{"compound": "freestanding HfO2 membrane with (-111) faces and 6 cation layers, derived from the monoclinic P21/c polymorph", "system": "bare, doped with 1 N for O and 1 F for O per 44 Å² cell, dopants in the outermost cation layer", "method": "r²SCAN+rVV10", "remark": "not checked against measurements", "d_min(N–F) [Å]": 4.08, "average change in bond vectors far from the dopants [Å]": 0.00}